Simulation summary

We ran r2SCAN, initial state alone on Mg2PtSi in P63/mmc (element: Pt) and found that its mean initial-state estimate of the Pt 4f7/2 binding energy is 72.33 eV and its range of the initial-state estimates of Pt 4f7/2 over the sites is 0.00 eV.